Calculated properties

Within BLYP, ordered Ga$_{0.5}$Al$_{0.5}$As$_{0.25}$Sb$_{0.75}$ [P3m1] is found to have an electronic DOS in a window of about ±0.2 eV centered on the Fermi energy of 0.045 states/eV per atom.

Ti$_3$Pt [Pm$\bar{3}$n] (+2% biaxial strain in the (111) plane) was studied in DFT-PBEsol, where its lowest optical-branch frequency at the BZ center (negative for an imaginary mode) equals 112.0 cm^-1.